## Co5 Ru2 [R-3m], (10-11)-oriented surface, 11.0 Å thick film
AM05 results
total magnetic moment per atom: 1.2 Bohr magnetons per atom

## Co3NiCu2 [P-6m2], (11-20) surface, 7.4 Å film
HISS results
total magnetic moment per atom: 1.1 Bohr magnetons per atom

## Ag2 Ba1 S2 Se2 V1 [C2]
HSE06 results
total magnetic moment per atom: 0.1 Bohr magnetons per atom

## Cl6 Cs2 Na1 Ti1 [Fm-3m], (110)-oriented surface, 14.6 Å thick film
HSE06 results
total magnetic moment per atom: 0.1 Bohr magnetons per atom

## In2MnMoO6 [R3]
r2SCAN results
total magnetic moment per atom: 0.7 Bohr magnetons per atom

## Fe1 Pt1 Rh2 [I-4m2], (100)-oriented surface, 7.6 Å thick film
vdW-DF2 results
total magnetic moment per atom: 1.0 Bohr magnetons per atom

## Cr1 Cu8 [I4/mmm], (110)-oriented surface, 10.8 Å thick film
HSE06 results
total magnetic moment per atom: 0.5 Bohr magnetons per atom

## Co1 Ni3 Pt2 [P3m1], (11-20)-oriented surface, 7.9 Å thick film
r2SCAN results
total magnetic moment per atom: 0.9 Bohr magnetons per atom